Relaxed structures from a DFT study of EtSH adsorbed on α-cristobalite SiO2(101) with 4.9 Si-H per nm²

They can include metastable forms and reference structures, such as a clean host or a free molecule. Learned potentials proposed many of the starting structures, and made any amorphous part.

A slab (C2H22O56SSi32), relaxed in r2SCAN+rVV10 with the first 40 atoms held:
113
Lattice="12.8567 0 0 -2.0524 12.6918 0 0 0 29" pbc="T T F"
H 7.08 2.814 5
H 3.353 5.987 5
H -0.375 9.16 5
H 8.755 12.333 5
H 1.73 0.184 5.474
H 10.859 3.357 5.474
H 7.132 6.53 5.474
H 3.405 9.703 5.474
O 5.86 1.102 6.332
O 2.133 4.275 6.332
O 11.262 7.448 6.332
O 7.535 10.621 6.332
Si 6.589 2.542 6.355
Si 2.862 5.715 6.355
Si -0.866 8.888 6.355
Si 8.264 12.061 6.355
Si 2.254 0.294 6.843
O 9.267 0.518 6.773
Si 11.383 3.467 6.843
O 5.539 3.691 6.773
Si 7.656 6.64 6.843
O 1.812 6.864 6.773
Si 3.929 9.813 6.843
O 10.941 10.037 6.773
O 0 2.816 6.898
O 9.129 5.989 6.898
O 5.402 9.162 6.898
O 1.675 12.335 6.898
Si 5.232 0.017 7.345
O 2.383 1.84 7.29
Si 1.505 3.19 7.345
O 11.512 5.013 7.29
Si 10.634 6.363 7.345
O 7.785 8.186 7.29
Si 6.907 9.536 7.345
O 4.058 11.358 7.29
O 7.806 2.577 7.414
O 4.078 5.75 7.414
O 0.351 8.923 7.414
O 9.48 12.096 7.414
Si 9.104 1.719 7.845
Si 5.377 4.892 7.846
Si 1.65 8.066 7.844
Si 10.778 11.238 7.844
O 10.408 2.673 7.865
O 6.681 5.845 7.864
O 2.953 9.02 7.865
O -0.774 12.192 7.865
O 5.259 0.638 8.838
O 1.541 3.812 8.837
O 10.664 6.988 8.836
O 6.943 10.169 8.832
O 8.898 1.124 9.328
O 5.171 4.303 9.332
O 1.448 7.476 9.332
O 10.572 10.643 9.329
Si 4.691 0.357 10.321
O 0.226 2.101 10.323
Si 0.975 3.533 10.32
O 9.361 5.271 10.323
Si 10.099 6.707 10.32
O 5.629 8.434 10.278
Si 6.367 9.871 10.309
O 1.886 11.618 10.317
O 3.647 1.516 10.735
O -0.071 4.695 10.724
O 9.056 7.865 10.734
O 5.32 11.027 10.728
Si 9.499 1.271 10.821
Si 5.776 4.453 10.824
Si 2.054 7.626 10.822
Si -1.687 10.793 10.822
O 10.969 0.608 10.9
O 7.244 3.784 10.898
O 3.523 6.972 10.914
O -0.221 10.122 10.909
Si 12.477 0.998 11.345
O 9.644 2.821 11.257
Si 8.751 4.17 11.346
O 5.925 6.003 11.254
Si 5.04 7.355 11.343
O 2.183 9.175 11.269
Si 1.286 10.521 11.347
O -1.536 12.344 11.253
O 5.893 0.378 11.402
O 2.175 3.569 11.405
O 11.307 6.743 11.397
O 7.561 9.898 11.401
O 8.509 0.494 11.829
Si 3.49 2.711 11.825
O 4.791 3.668 11.83
Si -0.241 5.886 11.813
O 1.066 6.844 11.835
Si 8.881 9.057 11.824
O 10.174 10.029 11.835
Si 5.158 12.221 11.819
H 12.515 1.518 12.72
H 8.791 4.69 12.72
H 5.121 7.941 12.686
H 1.326 11.046 12.72
H 3.306 2.175 13.177
H -0.417 5.342 13.164
H 8.705 8.517 13.176
H 4.981 11.679 13.17
H 2.604 5.522 13.381
H 2.926 8.081 13.807
S 3.514 5.806 14.329
H 0.775 7.088 14.669
C 2.897 7.476 14.716
C 1.521 7.499 15.35
H 3.65 7.885 15.393
H 1.231 8.526 15.588
H 1.501 6.911 16.268

A slab (C2H22O56SSi32), relaxed in r2SCAN+rVV10 with the first 40 atoms held:
113
Lattice="12.8567 0 0 -2.0524 12.6918 0 0 0 29" pbc="T T F"
H 7.08 2.814 5
H 3.353 5.987 5
H -0.375 9.16 5
H 8.755 12.333 5
H 1.73 0.184 5.474
H 10.859 3.357 5.474
H 7.132 6.53 5.474
H 3.405 9.703 5.474
O 5.86 1.102 6.332
O 2.133 4.275 6.332
O 11.262 7.448 6.332
O 7.535 10.621 6.332
Si 6.589 2.542 6.355
Si 2.862 5.715 6.355
Si -0.866 8.888 6.355
Si 8.264 12.061 6.355
Si 2.254 0.294 6.843
O 9.267 0.518 6.773
Si 11.383 3.467 6.843
O 5.539 3.691 6.773
Si 7.656 6.64 6.843
O 1.812 6.864 6.773
Si 3.929 9.813 6.843
O 10.941 10.037 6.773
O 0 2.816 6.898
O 9.129 5.989 6.898
O 5.402 9.162 6.898
O 1.675 12.335 6.898
Si 5.232 0.017 7.345
O 2.383 1.84 7.29
Si 1.505 3.19 7.345
O 11.512 5.013 7.29
Si 10.634 6.363 7.345
O 7.785 8.186 7.29
Si 6.907 9.536 7.345
O 4.058 11.358 7.29
O 7.806 2.577 7.414
O 4.078 5.75 7.414
O 0.351 8.923 7.414
O 9.48 12.096 7.414
Si 9.104 1.719 7.845
Si 5.377 4.892 7.846
Si 1.65 8.066 7.843
Si 10.778 11.238 7.845
O 10.408 2.673 7.865
O 6.681 5.845 7.864
O 2.953 9.02 7.865
O -0.774 12.192 7.865
O 5.264 0.638 8.837
O 1.536 3.813 8.837
O 10.667 6.987 8.837
O 6.942 10.165 8.834
O 8.899 1.124 9.328
O 5.172 4.302 9.332
O 1.447 7.474 9.33
O 10.573 10.643 9.329
Si 4.696 0.355 10.319
O 0.23 2.098 10.324
Si 0.976 3.531 10.322
O 9.364 5.268 10.322
Si 10.104 6.705 10.321
O 5.63 8.433 10.288
Si 6.37 9.87 10.313
O 1.892 11.615 10.313
O 3.649 1.512 10.732
O -0.069 4.689 10.738
O 9.059 7.862 10.736
O 5.323 11.026 10.732
Si 9.502 1.27 10.82
Si 5.778 4.45 10.824
Si 2.055 7.625 10.818
Si -1.684 10.791 10.822
O 10.971 0.605 10.898
O 7.247 3.783 10.896
O 3.523 6.966 10.909
O -0.218 10.121 10.905
Si 12.479 0.995 11.345
O 9.647 2.82 11.257
Si 8.754 4.168 11.345
O 5.924 6 11.257
Si 5.037 7.351 11.347
O 2.189 9.174 11.263
Si 1.29 10.519 11.343
O -1.533 12.342 11.254
O 5.896 0.377 11.402
O 2.182 3.566 11.401
O 11.309 6.739 11.4
O 7.567 9.897 11.4
O 8.512 0.494 11.83
Si 3.493 2.704 11.824
O 4.794 3.662 11.83
Si -0.237 5.886 11.823
O 1.068 6.844 11.832
Si 8.885 9.055 11.825
O 10.18 10.025 11.835
Si 5.161 12.221 11.82
H 12.515 1.515 12.72
H 8.793 4.69 12.719
H 5.104 7.928 12.695
H 1.331 11.044 12.716
H 3.309 2.166 13.175
H -0.409 5.353 13.179
H 2.788 5.448 13.159
H 8.708 8.516 13.177
H 4.984 11.681 13.172
H 2.874 7.981 13.841
S 3.515 5.694 14.261
C 2.745 7.295 14.681
H 1.677 7.144 14.838
H 4.483 7.984 15.769
C 3.412 7.848 15.927
H 2.981 8.816 16.186
H 3.276 7.176 16.776
